Calculated properties

extra hydrogen atom in an interstitial position near the boundary between HfO2 (amorphous) and WS2 (monolayer), 0.4 Å into the monolayer WS2 from interface 1, bonded to 1 O at charge +1, bonded to 1 Hf at charge -1 | r2SCAN+rVV10 (remark: one site in one model; one charge is only metastable; its depth differs with its charge; the same calculation in HSE06 missed its lab check) | CTL (+1/-1) referenced to the VBM of single-layer WS2: 1.90 eV